Calculated properties

When Si2Cl6* → SiCl2SiCl3* + Cl* on Si-terminated C54-TiSi2(111) (8.8 preadsorbed Si/nm²) (1.36 nm² cell) is calculated with r²SCAN+rVV10//rev-vdW-DF2 (remark: not checked against measurements), the ΔEr (each adsorbed species calculated separately) is -0.72 eV.
We ran r²SCAN on Mn at the coincidence boundary between Ru (0001) and TiN (001) (one solute atom per 1.01 nm², matched at 16:11 surface cells, rotated by 4.3°, TiN strained by 3.1% and -0.2%) (remark: this method missed its lab check; an idealized interface, with no sites tried inside the TiN) and found that its Rice-Wang strengthening energy per solute atom (positive = strengthening, negative = embrittling), solute remaining on the Ru surface is -0.17 eV and its change in work of separation per unit area (solute on the Ru fracture surface) is -0.03 J/m2.
We ran PBEsol ΔSCF on r²SCAN+rVV10 geometries on a surface As atom (bonded to 2 Ga, and to O of the adsorbate; 0.1 Å above the adsorbate-free surface's top heavy atom) beside reacted H2O2 (split into H2O (on Ga) and O (on As and Ga)) on bare, unpassivated (110) GaAs (coverage 0.74 per nm²) (remark: its lab check passed, but had no case like this; other products may be lower) and found that its As 3d5/2 BE shift from the substrate signal is 0.48 eV.
We ran TASK on r²SCAN+rVV10 geometries on MoS2 (2H polytype, P63/mmc) containing 7.7×10²⁰ Fe atoms per cm³ on 4.17% of its Mo lattice sites (bulk layered crystal, periodic array of neutral dopants, at the undoped r2SCAN+rVV10 lattice, site symmetry mm2, no spin-orbit coupling) (remark: not checked against measurements; the band edge that is followed isn't the host's outermost in this method) and found that its calculated EC − EV of the undoped host is 1.226 eV.
When the surface step Ti(CH3)Cl3* + AlH3* → Ti(CH3)Cl2* + AlH3Cl* on the aluminum-terminated (110) face of Al3Ti is calculated with harmonic transition-state theory on optB88-vdW//rev-vdW-DF2 (remark: the same calculation in rev-vdW-DF2 missed its lab check on barriers), the log10 of the forward rate coefficient in s⁻¹ per surface site at 200 °C, for unit coverages of the reactants is 5.5, the log10 of the forward rate coefficient in s⁻¹ per surface site at 300 °C, for unit coverages of the reactants is 6.8, the log10 of the forward rate coefficient in s⁻¹ per surface site at 400 °C, for unit coverages of the reactants is 7.8 and the log10 kb (s⁻¹ per site, unit coverages) at 300 °C is 8.4.
When an O atom (bonded to 1 Al at 1.89 Å, 3 Zr at 2.19 to 2.38 Å and 1 Ti at 2.23 Å; bonded to the added Al; 2.2 Å into the monoclinic ZrO2(010) from the electrode's outer plane) at Al on N's site (2.4 Å into the monoclinic ZrO2(010) from the electrode's outer plane) in a stack of monoclinic ZrO2(010) sandwiched between TiN(001) electrodes is calculated with r²SCAN ΔSCF (remark: atoms' shifts narrowly missed their lab check; one small model of the interface; the stack has a lower, rebuilt form; includes a wider rearrangement of the stack; atoms move off their sites; the stack's own moments are left out; the oxide's binding energies are probably too high), the O 1s BE (vs. EF, calibrated to one measured line) is 531.82 eV.
We ran PBEsol on HSE06 geometries on W on Ga's site in InGaZnO4 (P2/m) (Ga and Zn ordered in rows, charge +1, spin 1, about Cs symmetry, nucleus: In with 6 O at 2.15 to 2.26 Å, 3.7 Å from the atom with the most spin) (remark: the isotropic part lacks core polarization) and found that its isotropic part of the ¹¹⁵In hyperfine interaction is 70.3 MHz and its b(¹¹⁵In) (A∥ = a + 2b) is 1.26 MHz.
We ran harmonic transition-state theory on RPBE//rev-vdW-DF2 on Co(CH2CHCH2)(CO)3* → Co(CH2CHCH2)(CO)2* + CO* on Co/Si-terminated CoSi2(110) (remark: an adsorbed state has a lower form, perhaps behind a barrier; DFT didn't follow the whole path; the reactant is unbound in this method, so this means little) and found that its log10 k_fwd (s⁻¹) at 200 °C is 7.9, its log10 k_fwd (s⁻¹) at 300 °C is 8.6 and its log10 k_fwd (s⁻¹) at 400 °C is 9.0.